With rSCAN, we obtain for a neutral Te vacancy (4-fold site) in SrScCuTe3 (P21/m) (24-atom cell, from the pure elements) (remark: doubtful: it includes the strain energy of another functional's geometry) an energy of formation of 2.85 eV.
With r²SCAN+D3(BJ)-ATM, we obtain for a neutral Vac_F center (7-fold site) in tetragonal ordered Ba₀.₈Ca₀.₂F₂ (No. 87) (30 atoms per supercell, pure elements as reference) an energy of formation of 6.78 eV.